| crystal | space group | system | method | remark | static dielectric constant |
|---|---|---|---|---|---|
| RbNaMgO2 | C2/c | - | r2SCAN+D3(BJ) | - | 10.0 |
| Sc₂InGaN₄ | R3m | - | r²SCAN | - | 45.6 |
| SrCaO₂ | Pnma | - | r²SCAN | - | 15.4 |
| La3LuO6 | P3m1 | +3.6% uniaxial strain along [0001], other dimensions held | r²SCAN | - | 28.8 |
| Ga3AlPAs3 | Pmm2 | +1.5% biaxial strain in the (001) plane | r²SCAN | - | 12.4 |
| Y₂Sc₃In₂N₇ | R3m | - | GGA-PBEsol | doubtful | 51.0 |
| LiCuAl2S4 | I-4 | on the lattice of LiCuAl2Se4 | DFT-LDA | - | 8.9 |
| CdZn3SeTe3 | Amm2 | - | r²SCAN | - | 10.5 |